Simulation summary

compound, space group, method, calculated band gap [eV]
BrNaO₂Sr₂, No. 166, HSE06, 3.4